r²SCAN gives monoclinic Pd4AuIn (C2/m) an elastic constant C44 of 44.8 GPa, an elastic constant C55 of 32.6 GPa, an elastic constant C66 of 51.6 GPa, an elastic constant C15 of 17.1 GPa, an elastic constant C25 of -20.5 GPa and an elastic constant C35 of -8.0 GPa.

r²SCAN predicts that monoclinic Cr5C2 (C2/c) has an elastic constant C11 of 320 GPa, an elastic constant C12 of 84.7 GPa, an elastic constant C13 of 76.7 GPa, an elastic constant C22 of 284 GPa, an elastic constant C23 of 91.1 GPa and an elastic constant C33 of 445 GPa.

r²SCAN predicts that orthorhombic HoPt (Pnma) has an elastic constant C11 of 134 GPa, an elastic constant C12 of 103 GPa, an elastic constant C13 of 81.7 GPa, an elastic constant C22 of 167 GPa, an elastic constant C23 of 114 GPa and an elastic constant C33 of 171 GPa.

r²SCAN predicts that Co3SnGe2 (P6/mmm) has an elastic constant C11 of 317 GPa, an elastic constant C12 of 108 GPa, an elastic constant C13 of 85.7 GPa, an elastic constant C33 of 322 GPa and an elastic constant C44 of 86.7 GPa.

r²SCAN gives monoclinic Ca2Pd3As2 (C2/m) an elastic constant C44 of 30.5 GPa, an elastic constant C55 of 21.9 GPa, an elastic constant C66 of 34.3 GPa, an elastic constant C15 of -3.5 GPa, an elastic constant C25 of -19.0 GPa and an elastic constant C35 of 16.8 GPa.

r2SCAN+rVV10 gives monoclinic La4As2TeSe (P2/m) an elastic constant C11 of 120 GPa, an elastic constant C12 of 36.5 GPa, an elastic constant C13 of 53.0 GPa, an elastic constant C22 of 120 GPa, an elastic constant C23 of 52.8 GPa and an elastic constant C33 of 99.1 GPa.

r2SCAN+rVV10 gives BaSr3Ir (P21) an elastic constant C11 of 31.5 GPa, an elastic constant C12 of 9.7 GPa, an elastic constant C13 of 10.2 GPa, an elastic constant C22 of 32.0 GPa, an elastic constant C23 of 6.0 GPa and an elastic constant C33 of 24.5 GPa.

r²SCAN gives tetragonal AgAu6In2 (P42/mnm) an elastic constant C11 of 153 GPa, an elastic constant C12 of 106 GPa, an elastic constant C13 of 120 GPa, an elastic constant C33 of 141 GPa, an elastic constant C44 of 31.8 GPa and an elastic constant C66 of 15.5 GPa.

r2SCAN+U gives monoclinic Fe3Sb(PO4)4 (Pm) an elastic constant C11 of 103 GPa, an elastic constant C12 of 15.2 GPa, an elastic constant C13 of 28.6 GPa, an elastic constant C22 of 99.2 GPa, an elastic constant C23 of 8.1 GPa and an elastic constant C33 of 114 GPa.

r²SCAN gives monoclinic Sm2MoO6 an elastic constant C46 of 9.7 GPa.

r²SCAN gives tetragonal TaW3 (P4/mmm) an elastic constant C11 of 459 GPa, an elastic constant C12 of 231 GPa, an elastic constant C13 of 188 GPa, an elastic constant C33 of 496 GPa, an elastic constant C44 of 119 GPa and an elastic constant C66 of 152 GPa.

r2SCAN+rVV10 gives monoclinic NiIrSe4 (P2/m) an elastic constant C46 of -2.6 GPa.